Calculated properties

Calculations on iron sesquioxide [C2/c] (transition: Curie) with HSE06 fit to orders yield a Curie-Weiss temperature by the fit to orders in HSE06 of -1235 K. In the lab, Fe2O3 (hematite, R-3c) shows a Curie-Weiss temperature of -2000 K.